1. InAuAs<sub>2</sub> (C2/m): rMS-RPBEl (remark: doubtful: it includes the strain energy of another functional's geometry) formation enthalpy -0.15 eV/atom
2. TaMo<sub>3</sub>Se<sub>6</sub>Te<sub>2</sub> (Cm): rVV10 formation enthalpy -0.50 eV/atom
3. Mg<sub>3</sub>Sc<sub>4</sub>Cu (P4/mmm): PBEsol formation enthalpy -0.08 eV/atom
4. Cu<sub>3</sub>AgMo<sub>2</sub>Te<sub>8</sub> (F222): LDA (remark: doubtful: it includes the strain energy of another functional's geometry) formation enthalpy 0.13 eV/atom
5. Bi<sub>2</sub>SnO<sub>5</sub> (Cmc2<sub>1</sub>): SCAN (remark: doubtful: it includes the strain energy of another functional's geometry) formation enthalpy -1.34 eV/atom
6. Mg2GeSiO6 (Cc): LDA (remark: doubtful: it includes the strain energy of another functional's geometry) formation enthalpy -2.77 eV/atom
7. MnNi<sub>3</sub> (I4/mmm): LDA (remark: not the ground state; doubtful: it includes the strain energy of another functional's geometry) formation enthalpy 0.02 eV/atom
8. GaAl<sub>5</sub>As<sub>4</sub>Sb<sub>2</sub> (P2): SevenNet-l3i5+D3(BJ) (machine-learned potential) formation enthalpy -0.28 eV/atom
9. YWN<sub>3</sub> (Ama2): r2SCAN+SOC (remark: doubtful: it includes the strain energy of another functional's geometry) formation enthalpy -1.18 eV/atom
10. RhSb<sub>3</sub>Se<sub>8</sub> (R-3m): LAK (remark: doubtful: it includes the strain energy of another functional's geometry) formation enthalpy -0.18 eV/atom
11. Nb<sub>2</sub>Ni<sub>7</sub> (C2/m): PBEsol formation enthalpy -0.29 eV/atom
12. MoWCo4Ni2 (Cmmm): PBEsol formation enthalpy -0.07 eV/atom